First-principles data

We ran DFT-PBEsol on Sr2AuAs (R3m) (remark: doubtful: the gap is so narrow that the bands may be inverted) and found that its harmonic mean of the directional hole effective masses is 1.294 m₀.
We ran vdW-DF3-opt1 on LaAgCu4 (#216) and found that its cell volume per atom is 15.6 Å³ per atom.
When PtPdIn (#12) is calculated with PET-OMAD-S (machine-learned potential), the cell volume per atom is 16.3 Å³ per atom.
When Nb3Pd (#123) is calculated with TPSS, the formation energy from the elements is -0.10 eV/atom.
We ran r2SCAN+rVV10 on MgZn3S2Se2 (#6) and found that its calculated energy band gap is 2.14 eV.
We ran DFT-PBEsol on Sn2TaNbO7 (#8) (+3% axial strain along [001] at fixed cross-section) and found that its softest optical mode frequency at q = 0 (negative if unstable) is 50.23 1/cm, its relative permittivity ε_r (electronic contribution, averaged over directions) is 6.300 and its mean long-wavelength refractive index is 2.510.
We ran DFT (LDA) on caesium iodide (#225) and found that its G_VRH is 5.16 GPa, its E_Hill is 13.73 GPa, its energy relative to the CsCl-type phase is 38.22 meV/atom, its Poisson's ratio (Hill) is 0.330 and its longitudinal wave speed c_L in a polycrystal is 2.207 km s⁻¹. As measured, CsI (CsCl type, Pm-3m) has a shear modulus of 7.3 GPa, a Poisson's ratio of 0.26 and a longitudinal speed of sound of 2.225 km/s (286 K, Hill average of single-crystal elastic constants, ultrasonic pulse). As measured, CsI (cubic, Pm-3m) has a Young's modulus of 18 GPa (293 K, polycrystal average from single-crystal data).
When HfGa2 (#191) is calculated with WC, the calculated energy band gap is 0.00 eV.